Computed values

Calculations on tetragonal NaLiCl₂ [P4/mmm] with LDA yield an average electron effective mass of 0.41 m_0.
Calculations on monoclinic In₃AlB₂N₆ [Cm] (at 10 GPa) with r²SCAN yield an average electron effective mass of 0.27 m_0.